Simulation summary

formula	space group	case	theory	result
Ti₁₂Pd₉Se₈S₁₆	No. 166	(0001)-oriented surface, slab: large	BEEF-vdW, on RPBE's structures	BEEF-vdW oxygen adsorption energy E_ads 0.93 eV; E_ads of OOH (BEEF-vdW) 3.73 eV; difference in adsorption energies (O minus OOH) at the BEEF-vdW level -2.80 eV
half-Heusler SnPtMg	-	(111)-oriented surface, slab: large	BEEF-vdW, on RPBE's structures	BEEF-vdW oxygen adsorption energy E_ads -0.11 eV; E_ads of CO (BEEF-vdW) -0.80 eV; difference in adsorption energies (O minus CO) at the BEEF-vdW level 0.69 eV
Ti₈P₉	No. 164	(0001)-oriented surface, slab: large	BEEF-vdW, on RPBE's structures	BEEF-vdW oxygen adsorption energy E_ads 0.58 eV; E_ads of CH₃ (BEEF-vdW) 0.10 eV; difference in adsorption energies (O minus CH₃) at the BEEF-vdW level 0.48 eV
InHg₂Au₂Pd₉Sb₂	No. 65	(010)-oriented surface	BEEF-vdW, on RPBE's structures	BEEF-vdW oxygen adsorption energy E_ads 2.54 eV; E_ads of OOH (BEEF-vdW) 3.97 eV; difference in adsorption energies (O minus OOH) at the BEEF-vdW level -1.42 eV
1T-tantalum diselenide	-	(0001)-oriented surface, slab: large	BEEF-vdW, on RPBE's structures	BEEF-vdW oxygen adsorption energy E_ads 2.88 eV; E_ads of OOH (BEEF-vdW) 4.65 eV; difference in adsorption energies (O minus OOH) at the BEEF-vdW level -1.76 eV
Mn₂AsTe	No. 187	(101̄0)-oriented surface, slab: large	BEEF-vdW, on RPBE's structures	BEEF-vdW oxygen adsorption energy E_ads 0.08 eV
ZnCu₂Ir	No. 160	(0001)-oriented surface, slab: large	BEEF-vdW, on RPBE's structures	BEEF-vdW oxygen adsorption energy E_ads 0.46 eV; E_ads of CO (BEEF-vdW) -0.67 eV; difference in adsorption energies (O minus CO) at the BEEF-vdW level 1.13 eV
Ni₂Co₇	No. 162	(0001)-oriented surface	BEEF-vdW, on RPBE's structures	BEEF-vdW oxygen adsorption energy E_ads -0.09 eV
Pb₂Zr₂Hf₂C₃	No. 164	(0001)-oriented surface, slab: large	BEEF-vdW, on RPBE's structures	BEEF-vdW oxygen adsorption energy E_ads 1.66 eV
GaPt₂Ge	No. 4	(100)-oriented surface	BEEF-vdW, on RPBE's structures	BEEF-vdW oxygen adsorption energy E_ads 0.38 eV; E_ads of CO (BEEF-vdW) -1.01 eV; difference in adsorption energies (O minus CO) at the BEEF-vdW level 1.39 eV
Pd3S8	R-3	(10-11) surface	BEEF-vdW, on RPBE's structures	BEEF-vdW oxygen adsorption energy E_ads 1.22 eV; E_ads of OOH (BEEF-vdW) 3.90 eV; difference in adsorption energies (O minus OOH) at the BEEF-vdW level -2.68 eV
Hg₂Zr₂Hf₂C₃	No. 164	(0001)-oriented surface, slab: large	BEEF-vdW, on RPBE's structures	BEEF-vdW oxygen adsorption energy E_ads 1.47 eV